First-principles data

When HfPd6Sn (Fm-3m) is calculated with HSE12s, the computed band gap is 0.0 eV.
We ran HSE on PbS5Sr4 (I4/mmm) and found that its computed band gap is 2.0 eV.